When Ag/Os is calculated with r²SCAN, the γ_int is 1.757 J/m^2 and the ideal work of adhesion is 2.369 J/m^2.